SCAN gives HfTi2Si3C6 (P31m) (remark: doubtful) an electron band mass of 0.35 m_e.

LDA gives monoclinic TaNb₃P₄ (C2) (uniaxial strain ∥ [100]: -0.5%) a volume per atom of 15.3 Å³ per atom.